{"formula": "CoNiCuSn", "sg": "Amm2", "case": "1 + 1 superlattice", "xc": "DFT (PBEsol)", "avg. distance from Co to its 12 NNs [Å]": 2.613}
{"formula": "Co4IrNi", "sg": "No. 5", "xc": "DFT (PBEsol)", "avg. distance from Co to its 12 NNs [Å]": 2.502}
{"formula": "Ta2Mo2CoIrRh2", "sg": "Pmmm", "case": "2 + 2 superlattice", "xc": "r2SCAN meta-GGA", "avg. distance from Co to its 12 NNs [Å]": 2.731}
{"formula": "FePtMn2Co2Ni2", "sg": "Amm2", "case": "1 + 1 superlattice", "xc": "DFT (PBEsol)", "avg. distance from Co to its 12 NNs [Å]": 2.525}